Computed values

When the gas-phase reaction BMe2(NEtMe) → BMe2(NHMe) + C2H4 is calculated with ωB97M(2)//PBE0-D3(BJ) (remark: not checked against measurements), the ΔH‡ (298 K), one step is 343.5 kJ mol⁻¹.